DFT results

Mg on a GaN (000-1) substrate / r2SCAN meta-GGA / interface energy per unit area: -1.03 J/m²
P63/mmc Cr2AlC(0001) on Pmc21 ScAlN2(100) [wurtzite (11-20)] / r2SCAN+rVV10 with HSE06 band edges (remark: this method failed a lab check: a barrier's change between two metals on one substrate) / barrier height ΦBn: 1.11 eV / barrier height ΦBp: 3.10 eV
C2/c Pd5B2(201) on I-42m Zr3GeO8(103) / r2SCAN+rVV10 / shortest nearest-neighbor distance across the interface: 1.33 Å / interface dipole potential: -0.01 eV
Ga in place of Ge or Si at the interface of Si on Si0.75Ge0.25(001), 1.66×10¹⁴ per cm² / r2SCAN meta-GGA (remark: the alloy is an ordered stand-in) / energy change on moving the impurity from the main interface site to the Si site in the first atomic layer of Si0.75Ge0.25: 0.03 eV / relative energy E_rel on an interior Si lattice site (main interface site taken as zero): 0.14 eV
P4/nmm SrTiN2(001) on F-43m SiGe(110) / r2SCAN+rVV10 with HSE06 band edges / valence-band edge of the film above that of the substrate: -0.23 eV / conduction-band edge of the film above that of the substrate: 0.68 eV
X1 oxyorthosilicate-type La2SiO5 (−101)–RuAl (110) interface / r2SCAN+rVV10 / interlayer distance at the interface: 2.20 Å
InAs/CdSe on InAs(110) / HSE06 + SOC / valence-band edge of the first layer above that of the second layer: 0.800 eV / theoretical bandgap of the first layer: 0.300 eV / theoretical bandgap of the second layer: 1.382 eV
TiH2 on c-BN(001) / r2SCAN meta-GGA / interface energy per unit area: 2.72 J/m²
V (110)/CsS (101) stack / r2SCAN+rVV10 (remark: this method failed a lab check: work of separation) / work of separation per unit area: 2.67 J/m²
Mo0.75W0.25Se2 on HfSe2 / r2SCAN+rVV10 / interlayer binding energy: 15.64 meV Å⁻² / van der Waals gap: 3.494 Å / interface dipole energy: -0.05 eV
interface of Al0.3125Ga0.6875As0.75Sb0.25 with In0.1875Al0.75Ga0.0625As, (001) orientation, at the in-plane lattice constant of InP / HSE06 + SOC / conduction-band edge of the second layer above that of the first layer: 0.185 eV / valence-band edge of the first layer above that of the second layer: 0.481 eV / theoretical bandgap of the first layer: 1.049 eV / theoretical bandgap of the second layer: 1.716 eV
HfTe3 (10-1)/CuGaSe2 (110) stack / r2SCAN+rVV10 (remark: this method failed a lab check: work of separation) / work of separation per unit area: 0.51 J/m²
SrNb4O6 (001)/Ca (100) stack / r2SCAN+rVV10 / work of separation per unit area: 1.55 J/m² / shortest nearest-neighbor distance across the interface: 2.33 Å / work function of the film minus that of the substrate: 0.13 eV
silicon substituted for gallium or indium at the interface between In0.5Ga0.5P and the GaAs(001) substrate, at a coverage of 1.56 × 10¹⁴ atoms cm⁻² / r2SCAN meta-GGA / impurity segregation energy (interface minus bulk GaAs): -0.14 eV / impurity segregation energy (interface minus bulk In0.5Ga0.5P): 0.13 eV / E(dopant in In0.5Ga0.5P) − E(dopant in GaAs): -0.27 eV
HfC on a diamond (111) substrate / r2SCAN meta-GGA / interface energy per unit area: 3.52 J/m²
Zr3GeO8 (101)/single-layer WSe2 stack / r2SCAN+rVV10 (remark: this method missed its lab check) / static dielectric constant ε⊥ of the film perpendicular to its plane: 26.2
Cmcm Hf3AlN(001) on R-3 CaSnO3(10-14) / r2SCAN+rVV10 with HSE06 band edges (remark: this method failed a lab check: a barrier's change between two metals on one substrate) / barrier height ΦBn: 0.08 eV / barrier height ΦBp: 4.73 eV
CuBSe2 (110)/FeBO3 (10-14) stack / r2SCAN+rVV10 / work of separation per unit area: 0.68 J/m² / shortest nearest-neighbor distance across the interface: 1.36 Å / interface dipole potential: -0.90 eV
In0.125Al0.875N/Al0.9375Ga0.0625N on AlN(0001) / HSE06 + SOC (remark: this method failed a lab check: barrier for holes) / valence-band edge of the first layer above that of the second layer: 0.282 eV
I4/mmm Hf3Te2(001) on P63/mmc SrCuAs(10-10) / r2SCAN+rVV10 (remark: this method failed a lab check: work of separation) / work of separation per unit area: 0.50 J/m²
In on a BP (110) substrate / r2SCAN with HSE06 band edges (remark: this method failed a lab check: a barrier's change between two contacts on one III–V crystal; this method failed a lab check: a barrier's change between two nitrides or other such compounds on Si or Ge) / barrier height ΦBn: 1.45 eV / barrier height ΦBp: 0.50 eV
Pt2Ge on AlGaN2(0001) / r2SCAN with HSE06 band edges (remark: this method failed its lab check) / barrier height ΦBn: 2.43 eV / barrier height ΦBp: 1.75 eV
AlN (11-20)/Pt (111) stack / r2SCAN+rVV10 (remark: this method missed its lab check) / out-of-plane static permittivity of the film's bulk crystal: 7.74 / bulk electronic dielectric constant of the film material normal to the interface: 4.19
fluorite-type SrF2 (111)–Cu (111) interface / r2SCAN+rVV10 (remark: this method failed a lab check: a work of adhesion's change between two substrates) / interface separation energy: 0.46 J/m² / W_adh (upper limit 2 × metal surface energy): 0.46 J/m² / θc: 139 deg